DFT results

Calculations on an O atom (bonded to 2 In and 2 Ga; 2.88 Å from the defect) at interstitial H (charge -1; as a hydroxyl; nearest metals Ga at 2.5 Å, In at 2.7 Å, In at 2.8 Å, In at 3.0 Å and In at 3.1 Å) in amorphous In-Ga oxide (In:Ga = 2:1) with DFT (r2SCAN) (remark: not checked against measurements; a learned potential made the glass; it may ionize in a larger cell; metals trap two of the electrons, and in HSE06 such forms are almost never as stable as charge +1; includes a lasting rearrangement of the glass; without the cell's charged background, about 0.2 eV higher per unit of positive charge; with the core hole its sign may differ) yield an O 1s BE shift (initial state only) vs. mean O BE of the defect-free film of 0.17 eV and an O 1s binding energy shift in the initial-state approximation, relative to the same atom without the defect of -0.31 eV.

With DFT (r2SCAN), we obtain for an O atom (bonded to 4 Zn; 3.06 Å from the defect) at interstitial H (charge +1; as a hydroxyl; nearest metals Ga at 2.4 Å, Zn at 2.5 Å, Zn at 2.5 Å, Zn at 2.7 Å and Zn at 2.7 Å) in a-Ga-Zn-O (cation ratio Ga:Zn = 1:2) (remark: not checked against measurements; a learned potential made the glass; includes a lasting rearrangement of the glass; without the cell's charged background, about 0.2 eV higher per unit of positive charge; with the core hole its sign may differ) an O 1s BE shift (initial state only) vs. mean O BE of the defect-free film of -0.28 eV and an O 1s binding energy shift in the initial-state approximation, relative to the same atom without the defect of -0.14 eV.

Calculations on an O atom (bonded to 2 Ga and 1 Zn; to 3 Ga and 1 Zn without the defect; 3.97 Å from the defect) at an O vacancy (charge 0; the missing O was bonded to 3 Ga; nearest metals Ga at 1.5 Å, Ga at 1.7 Å, Ga at 2.4 Å, Ga at 3.1 Å and Ga at 3.4 Å) in a-Ga-Zn-O (cation ratio Ga:Zn = 5:1) with DFT (r2SCAN) (remark: not checked against measurements; a learned potential made the glass; with the core hole its sign may differ) yield an O 1s BE shift (initial state only) vs. mean O BE of the defect-free film of 0.07 eV and an O 1s binding energy shift in the initial-state approximation, relative to the same atom without the defect of 0.23 eV.

With DFT (r2SCAN), we obtain for an O atom (bonded to 4 In; 3.38 Å from the defect) at an O vacancy holding one H (charge -1; as H on metal; the missing O was bonded to 4 In; nearest metals In at 2.0 Å, In at 2.3 Å, In at 2.3 Å, In at 2.3 Å and In at 3.6 Å) in a-In-Ga-O (cation ratio In:Ga = 3:1) (remark: not checked against measurements; a learned potential made the glass; it may ionize in a larger cell; metals trap two of the electrons, and in HSE06 such forms are almost never as stable as charge +1; without the cell's charged background, about 0.2 eV higher per unit of positive charge; with the core hole its sign may differ) an O 1s BE shift (initial state only) vs. mean O BE of the defect-free film of 0.01 eV and an O 1s binding energy shift in the initial-state approximation, relative to the same atom without the defect of 0.09 eV.

Calculations on an O atom (bonded to 1 In and 2 Zn; 3.83 Å from the defect) at an O vacancy with one H 2.3 Å away (charge -1; as H on metal; the missing O was bonded to 2 In and 1 Zn; the metals nearest to the vacant site are In at 1.6 Å, In at 1.8 Å, Zn at 2.3 Å, Zn at 2.8 Å and Zn at 3.3 Å) in amorphous InGaZnO_x (In/Ga/Zn molar ratio 2/1/2) with DFT (r2SCAN) (remark: not checked against measurements; a learned potential made the glass; metals trap two of the electrons, and in HSE06 such forms are almost never as stable as charge +1; without the cell's charged background, about 0.2 eV higher per unit of positive charge; with the core hole its sign may differ) yield an O 1s BE shift (initial state only) vs. mean O BE of the defect-free film of -0.72 eV and an O 1s binding energy shift in the initial-state approximation, relative to the same atom without the defect of -0.22 eV.

With DFT (r2SCAN), we obtain for an O atom (bonded to 1 In, 2 Ga and 1 Zn; 3.32 Å from the defect) at an O vacancy (charge +2; the missing O was bonded to 2 In, 1 Ga and 1 Zn; nearest metals In at 2.5 Å, Zn at 2.5 Å, In at 2.6 Å, Ga at 3.1 Å and Ga at 3.1 Å) in amorphous InGaZnO_x (In/Ga/Zn molar ratio 3/2/1) (remark: not checked against measurements; a learned potential made the glass; without the cell's charged background, about 0.2 eV higher per unit of positive charge; with the core hole its sign may differ) an O 1s BE shift (initial state only) vs. mean O BE of the defect-free film of 0.03 eV and an O 1s binding energy shift in the initial-state approximation, relative to the same atom without the defect of -0.05 eV.

Calculations on an O atom (bonded to 2 In and 2 Zn; 3.67 Å from the defect) at interstitial H (charge +1; as a hydroxyl; nearest metals Zn at 2.4 Å, Zn at 2.5 Å, In at 2.6 Å, In at 2.7 Å and In at 2.7 Å) in a-In-Zn-O (cation ratio In:Zn = 1:3) with DFT (r2SCAN) (remark: not checked against measurements; a learned potential made the glass; without the cell's charged background, about 0.2 eV higher per unit of positive charge; with the core hole its sign may differ) yield an O 1s BE shift (initial state only) vs. mean O BE of the defect-free film of 0.06 eV and an O 1s binding energy shift in the initial-state approximation, relative to the same atom without the defect of 0.34 eV.

With DFT (r2SCAN), we obtain for an O atom (bonded to 2 In and 2 Zn; 2.35 Å from the defect) at interstitial H (charge +1; as a hydroxyl; nearest metals In at 2.5 Å, In at 2.6 Å, In at 2.7 Å, Ga at 2.7 Å and Zn at 3.0 Å) in amorphous InGaZnO_x (In/Ga/Zn molar ratio 5/1/6) (remark: not checked against measurements; a learned potential made the glass; without the cell's charged background, about 0.2 eV higher per unit of positive charge; with the core hole its sign may differ) an O 1s BE shift (initial state only) vs. mean O BE of the defect-free film of -0.04 eV and an O 1s binding energy shift in the initial-state approximation, relative to the same atom without the defect of 0.16 eV.

With DFT (r2SCAN), we obtain for an O atom (bonded to 2 In and 2 Zn; 2.70 Å from the defect) at interstitial H (charge -1; as H on metal; nearest metals In at 1.8 Å, Zn at 2.0 Å, Ga at 2.7 Å, In at 2.8 Å and Zn at 2.9 Å) in amorphous InGaZnO_x (In/Ga/Zn molar ratio 3/1/2) (remark: not checked against measurements; a learned potential made the glass; usually not the lowest form at this charge; includes a lasting rearrangement of the glass; without the cell's charged background, about 0.2 eV higher per unit of positive charge; with the core hole its sign may differ) an O 1s BE shift (initial state only) vs. mean O BE of the defect-free film of -0.38 eV and an O 1s binding energy shift in the initial-state approximation, relative to the same atom without the defect of -0.18 eV.

With DFT (r2SCAN), we obtain for an O atom (bonded to 4 In; 3.36 Å from the defect) at interstitial H (charge -1; as H on metal; nearest metals In at 1.8 Å, In at 1.9 Å, In at 3.1 Å, In at 3.3 Å and Ga at 3.4 Å) in amorphous InGaZnO_x (In/Ga/Zn molar ratio 3/1/1) (remark: not checked against measurements; a learned potential made the glass; usually not the lowest form at this charge; without the cell's charged background, about 0.2 eV higher per unit of positive charge; with the core hole its sign may differ) an O 1s BE shift (initial state only) vs. mean O BE of the defect-free film of 0.12 eV and an O 1s binding energy shift in the initial-state approximation, relative to the same atom without the defect of 0.00 eV.

Calculations on an O vacancy holding two H (charge 0) in a-Ga-Zn-O (cation ratio Ga:Zn = 1:5) with DFT (r2SCAN) (remark: not checked against measurements; a learned potential made the glass; with the core hole its sign may differ; most sites include a lasting rearrangement of the glass) yield a site-averaged initial-state chemical shift of the O 1s binding energy (mean for neighbouring O atoms up to 4 Å from the defect, relative to their own defect-free values, 8 defect sites) of -0.04 eV, an initial-state O 1s core-level shift (CLS) in binding energy, averaged over O within a 4 Å radius of the defect versus the same atoms in the pristine host, lowest among 8 defect sites of -0.29 eV, a maximum over 8 defect sites of the mean initial-state O 1s core-level binding-energy shift of O atoms within 4 Å of the defect, relative to the same atoms without the defect of 0.10 eV and an O 1s initial-state core-level shift, 1σ across 8 sites, per-site mean over O within 4 Å of the defect, relative to the same atoms without the defect of 0.12 eV.

Calculations on an O atom (bonded to 4 Zn; 3.05 Å from the defect) at interstitial H (charge +1; as a hydroxyl; nearest metals Zn at 2.3 Å, Zn at 2.3 Å, Zn at 2.6 Å, Zn at 2.6 Å and Zn at 2.7 Å) in amorphous In-Zn oxide (In:Zn = 1:5) with DFT (r2SCAN) (remark: not checked against measurements; a learned potential made the glass; without the cell's charged background, about 0.2 eV higher per unit of positive charge; with the core hole its sign may differ) yield an O 1s BE shift (initial state only) vs. mean O BE of the defect-free film of -0.54 eV and an O 1s binding energy shift in the initial-state approximation, relative to the same atom without the defect of -0.03 eV.

Calculations on an O atom (bonded to 2 Ga and 2 Zn; 3.88 Å from the defect) at an O vacancy with one H 2.4 Å away (charge -1; as H on metal; the missing O was bonded to 1 Ga and 2 Zn; the metals nearest to the vacant site are Ga at 1.4 Å, Zn at 1.6 Å, Zn at 1.7 Å, Ga at 3.3 Å and Ga at 3.4 Å) in a-Ga-Zn-O (cation ratio Ga:Zn = 1:1) with DFT (r2SCAN) (remark: not checked against measurements; a learned potential made the glass; metals trap two of the electrons; without the cell's charged background, about 0.2 eV higher per unit of positive charge; with the core hole its sign may differ) yield an O 1s BE shift (initial state only) vs. mean O BE of the defect-free film of -0.44 eV and an O 1s binding energy shift in the initial-state approximation, relative to the same atom without the defect of -0.45 eV.

Calculations on an O atom (bonded to 1 In and 3 Zn; 3.27 Å from the defect) at an O vacancy with one H 4.0 Å away (charge -1; as H on metal; the missing O was bonded to 2 Ga and 2 Zn; the metals nearest to the vacant site are Ga at 1.3 Å, Zn at 1.8 Å, Zn at 2.0 Å, Zn at 3.1 Å and Ga at 3.6 Å) in amorphous InGaZnO_x (In/Ga/Zn molar ratio 1/3/6) with DFT (r2SCAN) (remark: not checked against measurements; a learned potential made the glass; metals trap two of the electrons, and in HSE06 such forms are almost never as stable as charge +1; includes a lasting rearrangement of the glass; without the cell's charged background, about 0.2 eV higher per unit of positive charge; with the core hole its sign may differ) yield an O 1s BE shift (initial state only) vs. mean O BE of the defect-free film of 0.55 eV and an O 1s binding energy shift in the initial-state approximation, relative to the same atom without the defect of -0.17 eV.

Calculations on an O atom (bonded to 4 In; 3.41 Å from the defect) at interstitial H (charge +1; as a hydroxyl; nearest metals Zn at 2.4 Å, In at 2.8 Å, In at 2.8 Å, In at 2.9 Å and In at 3.2 Å) in a-In-Zn-O (cation ratio In:Zn = 2:1) with DFT (r2SCAN) (remark: not checked against measurements; a learned potential made the glass; without the cell's charged background, about 0.2 eV higher per unit of positive charge; with the core hole its sign may differ) yield an O 1s BE shift (initial state only) vs. mean O BE of the defect-free film of 0.36 eV and an O 1s binding energy shift in the initial-state approximation, relative to the same atom without the defect of 0.03 eV.

With DFT (r2SCAN), we obtain for an O atom (bonded to 1 In, 1 Ga and 1 Zn; 3.53 Å from the defect) at an O vacancy holding one H (charge -1; as H on metal; the missing O was bonded to 1 In, 2 Ga and 1 Zn; nearest metals Ga at 1.5 Å, Zn at 1.7 Å, In at 2.4 Å, Ga at 2.5 Å and Ga at 2.9 Å) in a-InGaZnO$_{4}$ (remark: not checked against measurements; a learned potential made the glass; it may ionize in a larger cell; metals trap two of the electrons, and in HSE06 such forms are almost never as stable as charge +1; without the cell's charged background, about 0.2 eV higher per unit of positive charge; with the core hole its sign may differ) an O 1s BE shift (initial state only) vs. mean O BE of the defect-free film of -0.18 eV and an O 1s binding energy shift in the initial-state approximation, relative to the same atom without the defect of -0.06 eV.

Calculations on an O atom (bonded to 3 Ga; 3.25 Å from the defect) at interstitial H (charge -1; as a hydroxyl; nearest metals Ga at 2.4 Å, Ga at 2.5 Å, Ga at 2.6 Å, Ga at 3.0 Å and In at 3.1 Å) in amorphous InGaZnO_x (In/Ga/Zn molar ratio 1/4/1) with DFT (r2SCAN) (remark: not checked against measurements; a learned potential made the glass; metals trap two of the electrons, and in HSE06 such forms are almost never as stable as charge +1; without the cell's charged background, about 0.2 eV higher per unit of positive charge; with the core hole its sign may differ) yield an O 1s BE shift (initial state only) vs. mean O BE of the defect-free film of 0.02 eV and an O 1s binding energy shift in the initial-state approximation, relative to the same atom without the defect of 0.13 eV.

With DFT (r2SCAN), we obtain for an O atom (bonded to 3 Ga; 3.44 Å from the defect) at interstitial H (charge -1; as H on metal; nearest metals In at 1.8 Å, In at 2.2 Å, In at 2.5 Å, Ga at 3.0 Å and Ga at 3.2 Å) in amorphous In-Ga oxide (In:Ga = 1:1) (remark: not checked against measurements; a learned potential made the glass; usually not the lowest form at this charge; without the cell's charged background, about 0.2 eV higher per unit of positive charge; with the core hole its sign may differ) an O 1s BE shift (initial state only) vs. mean O BE of the defect-free film of -0.20 eV and an O 1s binding energy shift in the initial-state approximation, relative to the same atom without the defect of 0.04 eV.

Calculations on an O atom (bonded to 2 Ga and 1 Zn; 2.67 Å from the defect) at an O vacancy with one H 2.8 Å away (charge -1; as H on metal; the missing O was bonded to 3 In; the metals nearest to the vacant site are In at 1.9 Å, In at 2.0 Å, In at 2.5 Å, In at 3.1 Å and In at 3.2 Å) in amorphous InGaZnO_x (In/Ga/Zn molar ratio 4/2/3) with DFT (r2SCAN) (remark: not checked against measurements; a learned potential made the glass; metals trap two of the electrons, and in HSE06 such forms are almost never as stable as charge +1; without the cell's charged background, about 0.2 eV higher per unit of positive charge; with the core hole its sign may differ) yield an O 1s BE shift (initial state only) vs. mean O BE of the defect-free film of 0.24 eV and an O 1s binding energy shift in the initial-state approximation, relative to the same atom without the defect of -0.12 eV.

With DFT (r2SCAN), we obtain for an O atom (bonded to 2 In and 1 Zn; to 3 In and 1 Zn without the defect; 3.27 Å from the defect) at interstitial H (charge -1; as a hydroxyl; nearest metals Zn at 2.4 Å, Zn at 2.5 Å, Ga at 2.5 Å, In at 2.8 Å and Ga at 3.0 Å) in amorphous InGaZnO_x (In/Ga/Zn molar ratio 2/1/3) (remark: not checked against measurements; a learned potential made the glass; metals trap two of the electrons, and in HSE06 such forms are almost never as stable as charge +1; includes a lasting rearrangement of the glass; without the cell's charged background, about 0.2 eV higher per unit of positive charge; with the core hole its sign may differ) an O 1s BE shift (initial state only) vs. mean O BE of the defect-free film of -0.72 eV and an O 1s binding energy shift in the initial-state approximation, relative to the same atom without the defect of -0.98 eV.

Calculations on an O atom (bonded to 1 In and 2 Zn; 3.38 Å from the defect) at an O vacancy holding one H (charge -1; as H on metal; the missing O was bonded to 1 In and 3 Zn; nearest metals Zn at 1.7 Å, In at 1.8 Å, Zn at 2.2 Å, Zn at 2.5 Å and Zn at 3.5 Å) in amorphous InGaZnO_x (In/Ga/Zn molar ratio 1/1/2) with DFT (r2SCAN) (remark: not checked against measurements; a learned potential made the glass; it may ionize in a larger cell; metals trap two of the electrons, and in HSE06 such forms are almost never as stable as charge +1; without the cell's charged background, about 0.2 eV higher per unit of positive charge; with the core hole its sign may differ) yield an O 1s BE shift (initial state only) vs. mean O BE of the defect-free film of -0.73 eV and an O 1s binding energy shift in the initial-state approximation, relative to the same atom without the defect of -0.08 eV.

With DFT (r2SCAN), we obtain for an O atom (bonded to 2 Ga and 1 Zn; 2.77 Å from the defect) at an O vacancy holding one H (charge +1; as H on metal; the missing O was bonded to 2 Ga and 1 Zn; nearest metals Zn at 1.7 Å, Ga at 1.8 Å, Ga at 3.1 Å, Ga at 3.3 Å and Ga at 3.3 Å) in a-Ga-Zn-O (cation ratio Ga:Zn = 2:1) (remark: not checked against measurements; a learned potential made the glass; without the cell's charged background, about 0.2 eV higher per unit of positive charge; with the core hole its sign may differ) an O 1s BE shift (initial state only) vs. mean O BE of the defect-free film of -0.05 eV and an O 1s binding energy shift in the initial-state approximation, relative to the same atom without the defect of 0.17 eV.

With DFT (r2SCAN), we obtain for an O atom (bonded to 2 In and 2 Ga; 3.91 Å from the defect) at an O vacancy (charge +2; the missing O was bonded to 1 In and 2 Ga; nearest metals Ga at 2.1 Å, Ga at 2.3 Å, In at 2.4 Å, Ga at 3.1 Å and Ga at 3.2 Å) in a-In-Ga-O (cation ratio In:Ga = 1:5) (remark: not checked against measurements; a learned potential made the glass; includes a lasting rearrangement of the glass; without the cell's charged background, about 0.2 eV higher per unit of positive charge; with the core hole its sign may differ) an O 1s BE shift (initial state only) vs. mean O BE of the defect-free film of 0.94 eV and an O 1s binding energy shift in the initial-state approximation, relative to the same atom without the defect of 0.05 eV.

With DFT (r2SCAN), we obtain for an O atom (bonded to 1 Ga and 2 Zn; 3.30 Å from the defect) at interstitial H (charge -1; as a hydroxyl; nearest metals Zn at 2.3 Å, Zn at 2.7 Å, Zn at 2.7 Å, Ga at 2.8 Å and In at 2.8 Å) in amorphous InGaZnO_x (In/Ga/Zn molar ratio 1/1/4) (remark: not checked against measurements; a learned potential made the glass; metals trap two of the electrons, and in HSE06 such forms are almost never as stable as charge +1; includes a lasting rearrangement of the glass; without the cell's charged background, about 0.2 eV higher per unit of positive charge; with the core hole its sign may differ) an O 1s BE shift (initial state only) vs. mean O BE of the defect-free film of -0.10 eV and an O 1s binding energy shift in the initial-state approximation, relative to the same atom without the defect of -0.09 eV.